{"formula": "CsCrAs", "sg": "P4/nmm", "xc": "DFT (r2SCAN)", "density [g/cm³]": 4.89, "energy above competing phases [meV/atom]": 28, "cohesive energy [eV/atom]": 2.76, "states at Fermi level [per eV per atom]": 0.36}
{"formula": "(100) HgZn2In4Se9 surface", "sg": "P1", "xc": "r2SCAN+rVV10", "surface energy [J/m²]": 0.55}
{"formula": "NaSn", "sg": "R-3m", "xc": "DFT (r2SCAN)", "bulk modulus [GPa]": 25}
{"formula": "BaTaAg", "sg": "P-4m2", "xc": "DFT (r2SCAN)", "volume [Å³ per atom]": 30.1}
{"formula": "(100) SbC2N2F5 surface", "sg": "Cmcm", "xc": "r2SCAN+rVV10", "surface energy [J/m²]": 0.16}
{"formula": "Bi2GaSnTe6", "sg": "Cm", "xc": "r2SCAN+rVV10", "net magnetic moment [μB per atom]": 0.00}
{"formula": "(NO2)Zr6(SO4)5F15", "sg": "P1", "xc": "hybrid DFT (HSE06)", "calculated band gap [eV]": 4.03}
{"formula": "Zn3SnSe5", "sg": "Pmma", "xc": "r2SCAN+rVV10", "density [g/cm³]": 5.27, "energy above competing phases [meV/atom]": 118, "cohesive energy [eV/atom]": 3.03}
{"formula": "(010) Y2CrNiSi4 surface", "sg": "Pmmn", "xc": "DFT (r2SCAN)", "work function [eV]": 4.05}
{"formula": "KCuNiF6", "sg": "F-43m", "xc": "r2SCAN+U", "shear modulus [GPa]": 53, "Young's modulus [GPa]": 135}
{"formula": "FeAuSi2", "sg": "P21", "xc": "DFT (r2SCAN)", "volume [Å³ per atom]": 13.9}
{"formula": "Mn4Pd3Pt", "sg": "I4/mmm", "xc": "DFT (r2SCAN)", "bulk modulus [GPa]": 153}
{"formula": "MgHf2TaN5", "sg": "P1", "case": "no spin", "xc": "DFT (r2SCAN)", "density [g/cm³]": 9.46, "cohesive energy [eV/atom]": 6.72}
{"formula": "Hf2Si3Bi2", "sg": "Pmmn", "xc": "r2SCAN+rVV10", "density [g/cm³]": 9.94, "energy above competing phases [meV/atom]": 154, "cohesive energy [eV/atom]": 5.05, "states at Fermi level [per eV per atom]": 0.37}
{"formula": "CaNiSnN2", "sg": "C2/m", "xc": "DFT (r2SCAN)", "net magnetic moment [μB per atom]": 0.00}
{"formula": "GeMoO4", "sg": "C2/m", "xc": "hybrid DFT (HSE06)", "calculated least direct gap [eV]": 1.71}
{"formula": "CsFeI3", "sg": "C2/c", "xc": "r2SCAN+U+rVV10", "largest atomic moment [μB]": 3.63, "magnetisation [T]": 0.00, "lead of parallel spins over the best other order [meV per magnetic atom]": -12}
{"formula": "Ta6IrAu", "sg": "Pm-3", "xc": "DFT (r2SCAN)", "density [g/cm³]": 17.71, "energy above competing phases [meV/atom]": 30, "cohesive energy [eV/atom]": 7.58, "states at Fermi level [per eV per atom]": 0.79}
{"formula": "zinc gallium sulfide (ZnGa2S4)", "sg": "P-42m", "xc": "DFT (PBEsol)", "formation energy [eV per atom]": -0.74}
{"formula": "SmBe2ScS5", "sg": "Cm", "xc": "r2SCAN+rVV10", "formation energy [eV per atom]": -1.79}
{"formula": "manganese monoboride (MnB)", "sg": "Cmcm", "case": "j: 0.6, double counting: fixed, bands: r2scan, kelvin: 600", "xc": "r2SCAN+DMFT at 600 K with J = 0.6 eV and a fixed double counting", "magnetic ions' share of the states at the poorer edge of the gap by DMFT, taken as 0 if there is no gap or a wide band sets it [%]": 0.00}
{"formula": "V2Pd5Cu", "sg": "P4/mmm", "xc": "DFT (r2SCAN)", "density [g/cm³]": 10.17, "energy above competing phases [meV/atom]": 19, "cohesive energy [eV/atom]": 4.47, "states at Fermi level [per eV per atom]": 0.57}
{"formula": "NdFeSi", "sg": "P4/nmm", "xc": "DFT (r2SCAN)", "shear modulus [GPa]": 39, "Young's modulus [GPa]": 101}
{"formula": "LaO2", "sg": "C2/m", "xc": "DFT (r2SCAN)", "remark": "the magnetic order is undecided", "net magnetic moment [μB per atom]": 0.11}